Simulation summary

At the r2SCAN+rVV10 level, TaNbSe3 (Ama2) shows a computed band gap with SOC of 0.00 eV.